First-principles data

Within r2SCAN+rVV10, Ag(111) on a Si-terminated A15-type Mo$_3$Si(110) substrate is found to have a work of separation of 2.36 J/m², a work of adhesion (at most twice the metal's surface energy) of 2.36 J/m², a contact angle of 25 degrees and a spacing of 1.97 Å.

Within r2SCAN+rVV10, Pm$\bar{3}$m ScAl$_3$(100) grown on C2/m Al$_2$O$_3$(100) (remark: this method failed a lab check: work of separation) is found to have a work of separation of 0.76 J/m².

Pm$\bar{3}$m YMg(100) grown on I$\bar{4}$ ZnGa$_2$S$_4$(100) was studied in r2SCAN+rVV10 (remark: this method failed a lab check: work of separation), where its work of separation equals 3.16 J/m².

Within r2SCAN+rVV10, Ni(001) on a zircon-type HfSiO$_4$(100) substrate (remark: this method failed a lab check: a work of adhesion's change between two substrates) is found to have a work of separation of 1.33 J/m², a work of adhesion (at most twice the metal's surface energy) of 1.33 J/m² and a contact angle of 123 degrees.